DFT results

r²SCAN predicts that V4InGaC2 (P-6m2, no. 187) has a compression modulus of 177 GPa.
r²SCAN predicts that Ni3In2S2 shandite has a compression modulus of 86 GPa.
r²SCAN gives Cu3ZnN (Pm-3m) a compression modulus of 141 GPa.
r2SCAN+U gives Cu16In7RhO32 (C2, no. 5) a compression modulus of 171 GPa.